DFT results

α-cristobalite SiO2(101) with 4.9 single silanols per nm², surface O atom (bonded to H and Si, and to Hf of the adsorbate; level with the adsorbate-free surface's top heavy atom) beside the adsorbed product of the step O-HfCl3* + N2H4 → O-HfCl2(NHNH2)* + HCl (earlier: HfCl4 binds at O-H and loses Cl as HCl), coverage 0.61 per nm²
functional: PBEsol ΔSCF on r2SCAN+rVV10 geometries
remark: its lab check passed, but had no case like this; the product may have lower forms
BE(O 1s) relative to E_vac of the surface prior to adsorption (single-line experimental calibration): 539.27 eV
O 1s binding energy shift relative to the substrate peak: 1.33 eV